We ran r2SCAN+rVV10 on Pd2 Si3 [P6$_{3}$/mmc, #194] (+1.2% uniaxial strain along [0001]) and found that its average volume per atom is 15.7 Å³/atom. We ran DFT (LDA) on Br1 H4 I1 Li1 Na1 O2 [Pm, #6] (at 8 GPa) and found that its average volume per atom is 11.7 Å³/atom. We ran PBEsol+D3(BJ) on Bi1 Cs1 F6 K1 Rb1 [R3, #146] and found that its average volume per atom is 20.5 Å³/atom. When HfTaNb4N6 [P-6m2] is calculated with DFT-HSE06, the average volume per atom is 10.6 Å³/atom. When Al1 In1 O6 Y2 [Cm, #8] (-3% biaxial strain in the (100) plane) is calculated with DFT-HSE06, the average volume per atom is 12.3 Å³/atom. We ran PET-MAD-S 1.6 (machine-learned potential) on Ba4H4At3I [I4mm] and found that its average volume per atom is 31.2 Å³/atom. When Al3 As4 Ga2 P1 [Imm2, #44] (at 2 GPa) is calculated with PET-OMAD-S (machine-learned potential), the average volume per atom is 21.7 Å³/atom. We ran SevenNet-0 (machine-learned potential) on Br1 Cl1 F4 Hf1 K2 [Cm, #8] and found that its average volume per atom is 22.6 Å³/atom. We ran BLYP on In1 Zr2 [I4/mmm, #139] and found that its average volume per atom is 23.9 Å³/atom. We ran PET-MAD-S 1.6 (machine-learned potential) on Al2 Ba2 Ge1 Si1 Zn4 [Amm2, #38] (-2.25% uniaxial strain along [001]) and found that its average volume per atom is 21.4 Å³/atom. When N3 Nb1 Ti1 Zr1 [P-3m1, #164] is calculated with DFT-r2SCAN, the average volume per atom is 10.7 Å³/atom. When Mo5 Sc1 [C2/m, #12] is calculated with WC, the average volume per atom is 16.0 Å³/atom. We ran PET-MAD-S 1.6 (machine-learned potential) on Al1 P1 S2 Se2 [P1, #1] and found that its average volume per atom is 24.9 Å³/atom. When GaSb [R-3m] (-2% uniaxial strain along [0001]) is calculated with BEEF-vdW, the average volume per atom is 30.6 Å³/atom. We ran SCAN on Al4 Mg1 Sr1 [P6/mmm, #191] (+2% uniaxial strain along [11-20]) and found that its average volume per atom is 22.3 Å³/atom. When IrAsTe [Pca21] is calculated with DFT-r2SCAN, the average volume per atom is 19.9 Å³/atom.